[scalar-relativistic r2SCAN] isolated neutral N–Pd diatomic system, lowest electronic state found: HOMO energy at 0.45 Å = -5.22 eV, HOMO energy at 0.5 Å = -4.97 eV, HOMO energy at 0.6 Å = -4.32 eV, HOMO energy at 0.7 Å = -4.07 eV, HOMO energy at 0.8 Å = -4.03 eV, HOMO energy at 0.9 Å = -4.12 eV
[scalar-relativistic r2SCAN] isolated neutral Zr–Tl diatomic system, lowest electronic state found: HOMO energy at 2.4 Å = -3.68 eV, HOMO energy at 2.6 Å = -3.63 eV
[scalar-relativistic r2SCAN] isolated neutral Ag–Ta diatomic system, lowest electronic state found: HOMO energy at 1.5 Å = -3.77 eV, HOMO energy at 1.6 Å = -3.70 eV, HOMO energy at 1.8 Å = -3.80 eV, HOMO energy at 2 Å = -4.08 eV, HOMO energy at 2.2 Å = -4.13 eV, HOMO energy at 2.4 Å = -4.19 eV
[scalar-relativistic r2SCAN] an isolated pair of neutral Cs atoms, lowest electronic state found: HOMO energy at 2.4 Å = -2.48 eV, HOMO energy at 2.6 Å = -2.44 eV, HOMO energy at 2.8 Å = -2.44 eV, HOMO energy at 3 Å = -2.44 eV, HOMO energy at 3.25 Å = -2.46 eV, HOMO energy at 3.5 Å = -2.47 eV
[scalar-relativistic r2SCAN] isolated neutral Cl–Rb diatomic system, lowest electronic state found: HOMO energy at 1.8 Å = -3.53 eV, HOMO energy at 2 Å = -4.52 eV, HOMO energy at 2.2 Å = -5.08 eV
[scalar-relativistic r2SCAN] isolated neutral Be–Hg diatomic system, lowest electronic state found: HOMO energy at 0.45 Å = -5.29 eV, HOMO energy at 0.5 Å = -5.28 eV, HOMO energy at 0.6 Å = -5.31 eV, HOMO energy at 0.7 Å = -5.23 eV, HOMO energy at 0.8 Å = -4.40 eV, HOMO energy at 0.9 Å = -4.16 eV
[scalar-relativistic r2SCAN] isolated neutral Cd–Os diatomic system, lowest electronic state found: HOMO energy at 2.6 Å = -4.35 eV
[scalar-relativistic r2SCAN] isolated neutral Ge–Ba diatomic system, lowest electronic state found: HOMO energy at 0.3 Å = -2.56 eV, HOMO energy at 0.35 Å = -2.66 eV, HOMO energy at 0.4 Å = -3.00 eV, HOMO energy at 0.45 Å = -3.99 eV, HOMO energy at 0.5 Å = -3.02 eV, HOMO energy at 0.6 Å = -3.65 eV
[scalar-relativistic r2SCAN] isolated neutral Fe–Pt diatomic system, lowest electronic state found: HOMO energy at 0.3 Å = -6.40 eV, HOMO energy at 0.35 Å = -5.85 eV, HOMO energy at 0.4 Å = -4.69 eV, HOMO energy at 0.45 Å = -4.66 eV, HOMO energy at 0.5 Å = -4.49 eV, HOMO energy at 0.6 Å = -5.48 eV
[scalar-relativistic r2SCAN] isolated neutral Ga–Ir diatomic system, lowest electronic state found: HOMO energy at 0.35 Å = -2.89 eV, HOMO energy at 0.4 Å = -2.81 eV, HOMO energy at 0.45 Å = -3.00 eV, HOMO energy at 0.5 Å = -3.96 eV, HOMO energy at 0.6 Å = -5.38 eV, HOMO energy at 0.7 Å = -5.26 eV
[scalar-relativistic r2SCAN] an isolated pair of neutral Zr and Lu atoms, lowest electronic state found: HOMO energy at 1.4 Å = -2.71 eV, HOMO energy at 1.5 Å = -2.73 eV, HOMO energy at 1.6 Å = -2.75 eV, HOMO energy at 1.8 Å = -2.68 eV, HOMO energy at 2 Å = -3.01 eV, HOMO energy at 2.2 Å = -3.03 eV
[scalar-relativistic r2SCAN] isolated neutral F–Tl diatomic system, lowest electronic state found: HOMO energy at 0.25 Å = -2.57 eV, HOMO energy at 0.3 Å = -2.32 eV, HOMO energy at 0.35 Å = -2.64 eV, HOMO energy at 0.4 Å = -3.65 eV, HOMO energy at 0.45 Å = -3.86 eV, HOMO energy at 0.5 Å = -4.52 eV
[scalar-relativistic r2SCAN] isolated neutral P–Pd diatomic system, lowest electronic state found: HOMO energy at 0.6 Å = -6.25 eV, HOMO energy at 0.7 Å = -6.59 eV, HOMO energy at 0.8 Å = -5.13 eV, HOMO energy at 0.9 Å = -4.85 eV, HOMO energy at 1 Å = -5.10 eV, HOMO energy at 1.1 Å = -5.36 eV
[scalar-relativistic r2SCAN] isolated neutral Cu–Rh diatomic system, lowest electronic state found: HOMO energy at 0.7 Å = -4.67 eV, HOMO energy at 0.8 Å = -4.73 eV, HOMO energy at 0.9 Å = -4.70 eV, HOMO energy at 1 Å = -4.62 eV, HOMO energy at 1.1 Å = -4.53 eV, HOMO energy at 1.2 Å = -4.49 eV
[scalar-relativistic r2SCAN] isolated neutral Ba–Os diatomic system, lowest electronic state found: HOMO energy at 0.4 Å = -4.27 eV, HOMO energy at 0.45 Å = -3.48 eV, HOMO energy at 0.5 Å = -3.01 eV, HOMO energy at 0.6 Å = -3.08 eV, HOMO energy at 0.7 Å = -3.95 eV, HOMO energy at 0.8 Å = -2.06 eV
[scalar-relativistic r2SCAN] an isolated pair of neutral Na and Cs atoms, lowest electronic state found: HOMO energy at 0.6 Å = -3.35 eV, HOMO energy at 0.7 Å = -2.99 eV, HOMO energy at 0.8 Å = -3.03 eV, HOMO energy at 0.9 Å = -3.05 eV, HOMO energy at 1 Å = -3.05 eV, HOMO energy at 1.1 Å = -3.06 eV
[scalar-relativistic r2SCAN] isolated neutral Mn–Br diatomic system, lowest electronic state found: HOMO energy at 0.25 Å = -4.09 eV, HOMO energy at 0.3 Å = -4.60 eV, HOMO energy at 0.35 Å = -2.60 eV, HOMO energy at 0.4 Å = -2.84 eV, HOMO energy at 0.45 Å = -3.04 eV, HOMO energy at 0.5 Å = -3.03 eV
[scalar-relativistic r2SCAN] isolated neutral Ni–Sb diatomic system, lowest electronic state found: HOMO energy at 2.2 Å = -5.16 eV
[scalar-relativistic r2SCAN] isolated neutral Cu–Ta diatomic system, lowest electronic state found: HOMO energy at 0.35 Å = -5.44 eV, HOMO energy at 0.4 Å = -7.12 eV, HOMO energy at 0.45 Å = -5.86 eV, HOMO energy at 0.5 Å = -5.27 eV, HOMO energy at 0.6 Å = -4.36 eV, HOMO energy at 0.7 Å = -4.94 eV
[scalar-relativistic r2SCAN] isolated neutral P–Au diatomic system, lowest electronic state found: HOMO energy at 1.2 Å = -5.65 eV, HOMO energy at 1.3 Å = -5.47 eV, HOMO energy at 1.4 Å = -5.39 eV, HOMO energy at 1.5 Å = -5.37 eV, HOMO energy at 1.6 Å = -5.41 eV, HOMO energy at 1.8 Å = -5.54 eV
[scalar-relativistic r2SCAN] isolated O⁰–O⁰ atom pair, lowest electronic state found: HOMO energy at 0.3 Å = -4.06 eV, HOMO energy at 0.35 Å = -3.53 eV, HOMO energy at 0.4 Å = -3.35 eV, HOMO energy at 0.45 Å = -3.23 eV, HOMO energy at 0.5 Å = -3.12 eV, HOMO energy at 0.6 Å = -2.62 eV
[scalar-relativistic r2SCAN] isolated neutral In–Ir diatomic system, lowest electronic state found: HOMO energy at 0.9 Å = -6.41 eV, HOMO energy at 1 Å = -6.20 eV, HOMO energy at 1.1 Å = -5.67 eV, HOMO energy at 1.2 Å = -5.28 eV, HOMO energy at 1.3 Å = -5.07 eV, HOMO energy at 1.4 Å = -4.93 eV
[scalar-relativistic r2SCAN] an isolated pair of neutral Cu and Sr atoms, lowest electronic state found: HOMO energy at 0.25 Å = -4.02 eV, HOMO energy at 0.3 Å = -3.29 eV, HOMO energy at 0.35 Å = -4.02 eV, HOMO energy at 0.4 Å = -5.94 eV, HOMO energy at 0.45 Å = -4.66 eV, HOMO energy at 0.5 Å = -3.14 eV
[scalar-relativistic r2SCAN] isolated neutral He–Sb diatomic system, lowest electronic state found: HOMO energy at 0.1 Å = -6.69 eV, HOMO energy at 0.125 Å = -6.65 eV, HOMO energy at 0.15 Å = -6.64 eV, HOMO energy at 0.2 Å = -6.53 eV, HOMO energy at 0.25 Å = -6.24 eV, HOMO energy at 0.3 Å = -6.08 eV
[scalar-relativistic r2SCAN] isolated neutral O–Si diatomic system, lowest electronic state found: HOMO energy at 0.35 Å = -5.48 eV, HOMO energy at 0.4 Å = -5.07 eV, HOMO energy at 0.45 Å = -4.75 eV, HOMO energy at 0.5 Å = -4.48 eV, HOMO energy at 0.6 Å = -4.05 eV, HOMO energy at 0.7 Å = -3.74 eV
[scalar-relativistic r2SCAN] isolated neutral Xe–Ba diatomic system, lowest electronic state found: HOMO energy at 2.4 Å = -2.76 eV, HOMO energy at 2.6 Å = -2.76 eV, HOMO energy at 2.8 Å = -2.77 eV, HOMO energy at 3 Å = -2.80 eV, HOMO energy at 3.25 Å = -2.85 eV, HOMO energy at 3.5 Å = -2.92 eV
[scalar-relativistic r2SCAN] isolated neutral Ar–Ca diatomic system, lowest electronic state found: HOMO energy at 1.1 Å = -2.90 eV, HOMO energy at 1.2 Å = -3.22 eV, HOMO energy at 1.3 Å = -3.30 eV, HOMO energy at 1.4 Å = -3.18 eV, HOMO energy at 1.5 Å = -3.14 eV, HOMO energy at 1.6 Å = -3.15 eV
[scalar-relativistic r2SCAN] isolated Mn⁰–Mn⁰ atom pair, lowest electronic state found: HOMO energy at 1.1 Å = -3.02 eV, HOMO energy at 1.2 Å = -2.81 eV, HOMO energy at 1.3 Å = -2.64 eV, HOMO energy at 1.4 Å = -2.91 eV, HOMO energy at 1.5 Å = -3.08 eV, HOMO energy at 1.6 Å = -2.81 eV
[scalar-relativistic r2SCAN] isolated neutral Mg–Ni diatomic system, lowest electronic state found: HOMO energy at 1 Å = -3.66 eV, HOMO energy at 1.1 Å = -3.92 eV, HOMO energy at 1.2 Å = -3.90 eV, HOMO energy at 1.3 Å = -3.86 eV, HOMO energy at 1.4 Å = -3.77 eV, HOMO energy at 1.5 Å = -3.37 eV
[scalar-relativistic r2SCAN] isolated neutral Li–O diatomic system, lowest electronic state found: HOMO energy at 0.05 Å = -2.94 eV, HOMO energy at 0.07 Å = -2.87 eV, HOMO energy at 0.1 Å = -2.77 eV, HOMO energy at 0.125 Å = -2.67 eV, HOMO energy at 0.15 Å = -2.61 eV, HOMO energy at 0.2 Å = -2.69 eV
[scalar-relativistic r2SCAN] isolated neutral Ti–Cd diatomic system, lowest electronic state found: HOMO energy at 1.3 Å = -3.79 eV, HOMO energy at 1.4 Å = -3.54 eV, HOMO energy at 1.5 Å = -3.89 eV, HOMO energy at 1.6 Å = -3.83 eV, HOMO energy at 1.8 Å = -3.77 eV, HOMO energy at 2 Å = -3.77 eV
[scalar-relativistic r2SCAN] an isolated pair of neutral P and Cl atoms, lowest electronic state found: HOMO energy at 1.6 Å = -4.85 eV, HOMO energy at 1.8 Å = -5.44 eV